Simulation summary

Calculations on Mg2AsN3 (space group Cc) with HSE06 yield a formation energy of -0.5 eV atom⁻¹.
With r²SCAN, we obtain for monoclinic MgAlBO4 (space group Pc, #7) a formation energy of -3.0 eV atom⁻¹.
Calculations on rhombohedral Hf18Ti19Si17 (space group R3m, #160) with r²SCAN yield a formation energy of -0.7 eV atom⁻¹.
Calculations on monoclinic Hf22TaNbO24N16 (space group Pm, #6) with r2SCANh yield a formation energy of -2.9 eV atom⁻¹.
Calculations on orthorhombic Ni5Pt3 (space group Immm, #71) with r²SCAN yield a formation energy of -0.1 eV atom⁻¹.
Calculations on cubic Nd3AsSe3 (space group I4_132, #214) with r2SCAN+rVV10 yield a formation energy of -2.0 eV atom⁻¹.
Calculations on monoclinic CoGaAl2O6 (space group Cm, #8) with r²SCAN yield a formation energy of -2.5 eV atom⁻¹.
Calculations on monoclinic Li2MgSiTe3Se (space group Pc, #7) with r²SCAN yield a formation energy of -0.9 eV atom⁻¹.